{"formula": "calcium nitride hydride", "sg": "Fd-3m, no. 227", "xc": "G0W0@r²SCAN", "calculated least direct gap by G0W0 with spin-orbit coupling [eV]": 2.91, "calculated excess of the least direct gap over the band gap by G0W0 with spin-orbit coupling [eV]": 0.03}
{"formula": "NbMgCsO4", "sg": "F-43m, no. 216", "xc": "G0W0@r²SCAN (with r²SCAN's spin-orbit coupling added)", "calculated least direct gap by G0W0 with spin-orbit coupling [eV]": 6.65, "calculated excess of the least direct gap over the band gap by G0W0 with spin-orbit coupling [eV]": 0.00}